Computed values

With harmonic transition-state theory on rev-vdW-DF2, we obtain for the reaction Ru(acac)2(CO)2* + O* → Ru(acac)(CO)2* + CH3C(O)2CHC(CH3)O* on Ru(0001) precovered with 7.5 O per nm² (1.59 nm² cell, acac: acetylacetonate) (remark: this method missed its lab check on clean surfaces' barriers; the barrier may be too low, as DFT didn't follow the whole path; DFT didn't follow the whole path; may be too fast, as any rise to the separated fragments isn't counted) a log10(k<sub>f</sub>/s⁻¹) at 200 °C, per site at unit coverages of -11.6, a log10(k<sub>f</sub>/s⁻¹) at 300 °C, per site at unit coverages of -7.3 and a log10(k<sub>f</sub>/s⁻¹) at 400 °C, per site at unit coverages of -4.3.
Calculations on the reaction HCOOH* → HCOO* + H* on Ir(211) precovered with 1.6 (EtCp) per nm² (1.82 nm² cell) with harmonic transition-state theory on RPBE//rev-vdW-DF2 yield a log₁₀ of the forward rate constant k<sub>f</sub> (s⁻¹) at 200 °C of 13.0, a log₁₀ of the forward rate constant k<sub>f</sub> (s⁻¹) at 300 °C of 13.1, a log₁₀ of the forward rate constant k<sub>f</sub> (s⁻¹) at 400 °C of 13.1 and a log10 of the reverse rate constant in s⁻¹ at 300 °C, per site at unit coverages of 2.5.